Calculated properties

GdNi2P2 in I4/mmm, uniaxial strain ε = -1.6% along [100] / PBEsol+DMFT / max. long-lived d moment (PM state) 0.025 μ_B / maximum short-time (τ = 0) d-shell moment 0.967 μ_B / ratio of the quasiparticle effective mass to the band mass 1.145
MnNi5Cu2 in I4/mmm, under 12 GPa / r2SCAN meta-GGA / DOS near EF (about ±0.2 eV) 0.517 states/eV per atom / spin polarization around the Fermi energy -43.63 % / largest atomic spin magnetic moment 3.410 μ_B
Ni2CuTi5 in Imm2 / EAM (force field) / VRH shear modulus G 31.41 GPa / Young's modulus E in the Hill approximation 85.65 GPa / Hill-averaged Poisson ratio 0.363 / polycrystalline P-wave velocity 5.071 km s⁻¹ / transverse wave speed cT in a polycrystalline solid 2.350 km s⁻¹ / elastic-constant Debye temperature TD 317.2 K
Sn2SSeTe2 in P1 / GGA-PBEsol / mean atomic volume 31 Å3/atom
Ga5Al3Se7S in P3m1, sheared by +4.5% between the [11-20] and [0001] axes / PBEsol+D3(BJ) / calculated Eg^dir 0.829 eV
YScTl2Se4 in P2/m / vdW-DF-cx / orientationally averaged effective hole mass (harmonic average) 0.240 m₀
CaCrNiAs2 in I-4m2, parallel spin alignment / GGA-PBEsol / calculated bandgap energy 0.0 eV
BaVI4 in P2/m, magnetic ordering: UUD / rMS-RPBEl / net spin moment 0.2 Bohr magnetons per atom
Hf4ZrRh in P4/mmm / GGA-PBEsol / mean atomic volume 20 Å3/atom
Tl2MnSnTe4 in I-42m / DFT-LDA / largest atomic spin magnetic moment 4.643 μ_B
L12 Ni3In, sheared by +1.5% between the [001] and [110] axes / GGA-PBEsol / DOS near EF (about ±0.2 eV) 1.036 states/eV per atom / mean Fermi speed 2.303 10⁵ m/s / spin polarization around the Fermi energy -46.11 % / largest atomic spin magnetic moment 0.247 μ_B / strain energy 0.940 meV atom⁻¹ / τ 1.609 GPa
TaRhCoPt in Pmmm, +1% [001] uniaxial strain, lateral dimensions fixed / GGA-PBEsol / orbital magnetic moment of the most magnetic element 0.001 μ_B / strain energy 1.677 meV atom⁻¹ / applied uniaxial stress (σ > 0 for tension) 4.173 GPa
Zr2GeAs3 in P-4m2 / DFT-LDA / DOS near EF (about ±0.2 eV) 0.331 states/eV per atom
TiSn3S7Te in P3m1, uniaxial strain ε = +2.4% along [11-20] / HSE06 hybrid DFT / calculated bandgap energy 0.0 eV
CaP2GeO6 in R-3 / MACE-MPA-0 (machine-learned potential) (remark: doubtful: it relaxed to a cell whose proportions differ from the given one's by over 8%) / mean atomic volume 14 Å3/atom
Ti2NbCu6 in P6/mmm, under 4.5 GPa / r2SCAN meta-GGA / length of lattice vector a 7.278 Å / c-axis lattice parameter 2.520 Å / ρ 8.186 g/cc / average nearest-neighbor distance ⟨dNN⟩ 2.438 Å / ⟨d⟩ from the Nb site to its 14 NNs 2.714 Å
C12H12S4 in P21/c, under 0.5 GPa / r2SCAN+D3(BJ) / length of lattice vector a 6.197 Å / length of lattice vector b 13.79 Å / c-axis lattice parameter 12.74 Å / ρ 1.740 g/cc / average nearest-neighbor distance ⟨dNN⟩ 1.238 Å / shortest C nearest-neighbour distance 1.089 Å
CH8N4O4S in P-1 / r2SCAN+D3(BJ) (remark: doubtful) / electron band mass 5.60 m₀
C14H14I2N2OZn in P-1 / DFT-LDA / calculated bandgap energy 1.9 eV
C12H4Cl4S4 in P21/c, under 1 GPa / r2SCAN+D3(BJ)-ATM / orientationally averaged effective hole mass (harmonic average) 4.834 m₀
Nb6CoPt in Pm-3 / SCAN / DOS near EF (about ±0.2 eV) 0.731 states/eV per atom / spin polarization around the Fermi energy 13.06 % / largest atomic spin magnetic moment 1.452 μ_B
Ti2ZrMoSe8 in C2/m, +1.5% biaxial strain in the (100) plane / HISS / net spin moment 0.2 Bohr magnetons per atom
BaSrLaRuO6 in F-43m / HSE06 hybrid DFT (remark: not the ground state) / largest atomic spin magnetic moment 1.883 μ_B
SrTa2Sb2O11 in Cm / rSCAN / calculated bandgap energy 2.7 eV